Calculated properties

* aqueous-phase scission of the boron–oxygen bond in B(OH)2-OB(OH)2 (a molecular model for B2O3) by the OH⁻ ion, extra explicit waters: 3, etchant: 1 M, mechanism: associative: ωB97M-V/C-PCM//B3LYP-D4 (remark: this method missed its lab check) Gibbs energy of the reactant complex relative to the separated reactants (25 °C) -20.9 kJ/mol, Gibbs energy of the first transition state relative to the separated reactants (B-O forms and H transfer, 25 °C) 23.7 kJ/mol, Gibbs energy of the intermediate relative to the separated reactants (adduct, 25 °C) -27.9 kJ/mol, Gibbs energy of the second transition state relative to the separated reactants (B-O breaks, 25 °C) 19.3 kJ/mol, Gibbs energy of the product complex relative to the separated reactants (25 °C) -26.1 kJ/mol
* aqueous-phase [Zr(C4H3O6)(OH)(H2O)4], dodecahedral, singlet, ligand bound by 1 alcohol O and 2 carboxyl O, protonated at alcohol O; ligand, in any protonation state: L-tartrate: ωB97M-V/SMD//B3LYP-D4 with 12 explicit outer waters total intrinsic atomic orbital charge on the outer waters 0.07 e
* SiF(ads) on NiSi2(111) with Si termination: r²SCAN+rVV10//rev-vdW-DF2 (remark: the same calculation in rev-vdW-DF2 missed its lab check) formation energy (against HF(g), SiH4(g) and H2(g)) -1.00 eV
* amorphous 2:1:1 indium-gallium-zinc oxide, O atom (bonded to 3 In and 1 Zn at 1.97 to 2.22 Å), quenched structure 1, no defects: r²SCAN with semicore states (remark: such values missed their lab check; a learned potential made the glass) quadrupole coupling C_Q of ¹⁷O -1.96 MHz
* methyl-terminated amorphous SiO2 with residual OH (2.8 Si-CH3 and 1.4 OH per nm²), a model of SiOCH, reaction [C4H10O3P]* + Ru(tmm)(CO)3 → [C4H10O3P]Ru(tmm)(CO)2* + CO (Ru(tmm)(CO)3 = tricarbonyl(trimethylenemethane)ruthenium) at a full inhibitor layer of butylphosphonic acid (bound by BuPO3H2 + OH* → PC4H10O3* + H2O; 0.7 per nm²), 1.45 nm² of surface per supercell: r²SCAN+rVV10 (remark: an unconfirmed saddle; one patch of a glass that a learned potential made; the slab may have a lower form) reacting Ru-O distance at the transition state 2.65 Å, reacting Ru-C distance at the transition state 2.56 Å
* amorphous 4:2:3 indium-gallium-zinc oxide, O atom (bonded to 1 In, 1 Ga and 1 Zn; 3.19 Å from the defect) at an O vacancy (charge 0; the missing O was bonded to 3 In and 1 Zn; nearest metals In at 1.9 Å, In at 2.2 Å, Zn at 2.3 Å, In at 2.3 Å and Zn at 3.2 Å): r2SCAN (remark: not checked against measurements; a learned potential made the glass; it may ionize in a larger cell; with the core hole its sign may differ) initial-state O 1s binding-energy shift (relative to its element's mean in the defect-free film) 0.19 eV, initial-state O 1s binding-energy shift (relative to the same atom without the defect) 0.08 eV
* AlN, point defect As_Al, charge 0, atom: Al with 5 N at 1.93 to 2.06 Å, 4.7 Å from the defect: HSE06 ΔSCF on r²SCAN geometries (remark: such values missed their lab check, which had only other elements) core-level Al 2p binding-energy shift (relative to the perfect crystal) -0.30 eV
* adsorbed atomic O on (10-15)-oriented ruthenium precovered with 1.8 × 10¹⁴ EtCp ligands/cm², slab area 1.69 × 10⁻¹⁴ cm² per cell: rev-vdW-DF2 net Bader charge on the adsorbate -0.86 e, work function change on adsorption 0.08 eV, highest harmonic wavenumber of the adsorbate 539 cm-1